Calculated properties

Formula & Symmetry & Functional & Result & experimental value \\
\hline
V5Te8(11-1) surface & C2/m & DFT (r2SCAN) & surface energy γ 0.34 J/m^2 & - \\
hexagonal La2O3 & P-3m1 & DFT (r2SCAN) & optical dielectric constant 4.45; lowest Γ-point optical vibrational wavenumber 102 cm^-1; maximum phonon frequency ω_max at Γ (with NAC) 558 cm^-1; mean polar phonon frequency 195 cm^-1 & electronic permittivity 4 (refractive index squared) \\